{"formula": "Ni_5 on bare wz-ZnO(10-10)", "case": "lowest-energy structure found, unreacted with the surface", "xc": "r²SCAN+rVV10", "remark": "this method missed its lab check; the intact adatom is only metastable; the program warned about an electronic state", "energy to detach one atom as an isolated adatom [eV]": 1.43}
{"formula": "Cu_6 cluster on the bare buckled-dimer Si(100) surface in its p(2×2) cell", "case": "lowest-energy structure found, unreacted with the surface", "xc": "DFT (PBEsol)", "remark": "the same calculation in r2SCAN+rVV10 missed its lab check; may include a change of the surface itself; an atom lies within the surface; includes the cost of raising sunken adatoms to the surface; the intact adatom is only metastable; rests on an intact structure that is metastable against reacting with the surface; a cluster fell apart in this method", "energy to detach one atom as an isolated adatom [eV]": 0.55}